Calculated properties

crystal & symmetry & theory & result \\
\hline
NbS2Br2 & C2/m & HSE06+D3 & calculated minimum direct band gap 2.34 eV; ρ 4.58 g/cm³ \\
BeBr$_{2}$ClK & C2/m, no. 12 & r2SCAN+rVV10 & V/N 28 Å^3/atom \\
Hg5H2ClF2 & C2/m & r2SCAN+rVV10 & V/N 23 Å^3/atom \\
AlBaP$_{3}$Th & Cmcm, no. 63 & r2SCAN+rVV10 & V/N 27 Å^3/atom \\
Br$_{4}$HgTl$_{2}$ & Pbam, no. 55 & r2SCAN & ion-clamped dielectric constant 4.76 \\
O$_{2}$Tl$_{5}$Y$_{2}$ & I4/mmm, no. 139 & r2SCAN+rVV10 & net magnetization 0.0 μB per atom \\
HSeTl & P2$_{1}$/m, no. 11 & r2SCAN & averaged effective mass of the heavier carrier type (electron or hole) 0.41 m_0 \\
NiSiSe & Pca21 & PBEsol, harmonic & minimum PBEsol ω$_{opt}$ at Γ (< 0 if imaginary) 123 cm-1; highest zone-centre vibrational frequency in PBEsol neglecting LO–TO splitting 374 cm-1; lowest cell-doubling zone-boundary phonon frequency from PBEsol (imaginary frequencies given as negative) 75 cm-1; GGA-PBEsol frequency of the leading phonon instability (negative, 0 if absent) 0 cm-1; highest phonon frequency calculated with PBEsol 403 cm-1; average phonon frequency (PBEsol) 237 cm-1 \\